First-principles data

Q: What does r2SCAN+D3(BJ)-ATM+SOC give for a two-dimensional structure of YSI (Pmmn, No. 59) (2-layer)?
A: The calculated bandgap is 3.04 eV.

Q: What does HSE give for the (10-10) surface of Mg6PtAg2 (P-3m1) (4.1 Å film)?
A: The calculated bandgap is 0.00 eV.

Task: estimate the r²SCAN result for the (101) surface of InGa2Sn (P4/nmm) (12.3 Å film).
Answer: calculated bandgap 0.00 eV

Q: What does HSE give for MoWZn2N4 (P-6m2, No. 187)?
A: The calculated bandgap is 0.93 eV.

Task: estimate the HSEsol result for the (100) surface of Cs2TeCl4Br2 (I4/mmm) (15.1 Å film).
Answer: calculated bandgap 3.18 eV

Q: What does HSE give for Ga4Zn2Ag5 (C2/m, No. 12)?
A: The calculated bandgap is 0.00 eV.

Task: estimate the r²SCAN result for Cu2CdO4 (Fd-3m).
Answer: calculated bandgap 0.00 eV

Q: What does GGA-PBEsol give for the Co5Zr4Sc(101) surface (P4/mmm, No. 123) (thickness t = 9.2 Å)?
A: The calculated bandgap is 0.00 eV.